DFT results

Q: What does DFT-r2SCAN give for hcp-Ru STGB (20-21)[1-210] with Mn solute (substituting on the most compressed Ru site, one solute atom per 0.72 nm²) (remark: this method missed its lab check)?
A: The segregation energy ΔE_seg from a bulk Ru substitutional site (negative if bound) is -0.11 eV.

Task: estimate the r²SCAN+rVV10 result for Ti at the coincidence interface of Ru(0001) with two sheets of graphene (one solute atom per 0.82 nm², matched at 13:16 surface cells, rotated by 13.9°, graphene strained by -1% and -1%) (remark: not checked against measurements; an idealized interface, with no sites tried inside the graphene).
Answer: segregation energy at the preferred site with respect to the substitutional position in bulk Ru (negative = exothermic) -0.96 eV